Simulation summary

## monoclinic Mg2HfTaN4 [P2/m, no. 10]
DFT (r2SCAN) results
formation energy: -1.45 eV per atom

## LiTlS [P4/nmm]
DFT (LDA) results
electron effective mass: 0.23 m_e

## Sb3AsS2Se4 [Cm]
HSE06+D3(BJ) results
mean atomic volume: 23.7 Å³/atom

## cubic InYAuAg [F-43m, no. 216]
DFT (r2SCAN) results
electronic density of states near the Fermi level (within about 0.2 eV): 0.348 states/eV per atom
Hill-averaged shear modulus GH: 26.01 GPa
Hill Young's modulus EH: 71.45 GPa
elastic tensor component C11: 111.4 GPa
elastic tensor component C12: 85.56 GPa
elastic tensor component C44: 41.43 GPa

## cubic Cs2LiYI6 [Fm-3m, no. 225]
hybrid DFT (HSE06) results
calculated VBM–CBM gap: 4.05 eV

## Ca2LaY [P4mm]
DFT-PBEsol results
formation energy: 0.05 eV per atom

## hexagonal Rb3CO3F [P63/m, no. 176]
hybrid DFT (HSE06) results
calculated VBM–CBM gap: 4.92 eV

## tetragonal TiIrCoGe [I-4m2, no. 119], uniaxial strain ε = +1% along [001]
DFT-PBEsol results
min. optical phonon freq. at Γ (imag. as negative): 118.0 1/cm